{"formula": "ferroelectric LiNbO3", "sg": "R3c", "case": "neutral Nb-on-Li antisite, 40-atom cell", "xc": "PBEsol", "total spin moment per cell [μ_B]": 1.981, "maximum site-projected spin moment [μ_B]": 0.772}
{"formula": "C", "case": "boron at a substitutional site in a sheet, doped with 3.12% boron", "xc": "PBE", "remark": "doubtful", "total spin moment per cell [μ_B]": 0.500, "maximum site-projected spin moment [μ_B]": 0.016}
{"formula": "trigonal Hf2S3Se", "sg": "No. 156", "case": "arsenic incorporated on the sulfur sublattice (site 3 of 3), 1-in-12 replacement", "xc": "r2SCAN+D3(BJ)", "remark": "doubtful", "total spin moment per cell [μ_B]": 0.222, "maximum site-projected spin moment [μ_B]": 0.050}
{"formula": "rhombohedral B2NP", "sg": "No. 160", "case": "neutral antisite boron on the phosphorus sublattice, cell size N_atoms = 52", "xc": "mBJ", "remark": "doubtful", "total spin moment per cell [μ_B]": 0.221, "maximum site-projected spin moment [μ_B]": 0.049}
{"formula": "orthorhombic Al3GaSb3Bi", "sg": "No. 25", "case": "neutral antisite antimony on the gallium sublattice, cell size N_atoms = 32", "xc": "HSEsol", "total spin moment per cell [μ_B]": 0.000, "maximum site-projected spin moment [μ_B]": 0.000}
{"formula": "B2O3-I", "case": "neutral boron self-interstitial, cell size N_atoms = 45", "xc": "PBEsol", "total spin moment per cell [μ_B]": 1, "maximum site-projected spin moment [μ_B]": 0.246}
{"formula": "Ga4Te3S", "sg": "P3m1", "case": "Bi substituting for S, 1 in 4", "xc": "WC", "remark": "doubtful: the moment doesn't fit the electron count, so bands are partly filled on this k-mesh", "total spin moment per cell [μ_B]": 0.500, "maximum site-projected spin moment [μ_B]": 0.036}
{"formula": "KCu2VSe4", "sg": "Ama2", "case": "Co substituting for Cu (site 2 of 2), 25% Co", "xc": "TASK", "remark": "doubtful", "total spin moment per cell [μ_B]": 2, "maximum site-projected spin moment [μ_B]": 2.219}
{"formula": "Si5C3", "sg": "P-43m", "case": "Mn substituting for Si (next to 4 Si), 1 in 20", "xc": "r2SCAN", "remark": "doubtful: the moment doesn't fit the electron count, so bands are partly filled on this k-mesh", "total spin moment per cell [μ_B]": 1.963, "maximum site-projected spin moment [μ_B]": 2.288}
{"formula": "hexagonal Ge3Si3N8", "sg": "No. 174", "case": "neutral silicon vacancy defect, cell size N_atoms = 28", "xc": "PBEsol", "remark": "doubtful: the moment doesn't fit the electron count, so bands are partly filled on this k-mesh", "total spin moment per cell [μ_B]": 3.404, "maximum site-projected spin moment [μ_B]": 0.657}
{"formula": "trigonal InAlN2", "sg": "No. 156", "case": "carbon incorporated on the nitrogen sublattice (next to 1 Al and 3 In), doped with 5.56% carbon", "xc": "PBEsol", "remark": "doubtful: the moment doesn't fit the electron count, so bands are partly filled on this k-mesh", "total spin moment per cell [μ_B]": 0.778, "maximum site-projected spin moment [μ_B]": 0.205}
{"formula": "willemite-II Si3N4", "sg": "I-43d", "case": "neutral Si vacancy, 28-atom cell", "xc": "RPBE", "total spin moment per cell [μ_B]": 4, "maximum site-projected spin moment [μ_B]": 0.553}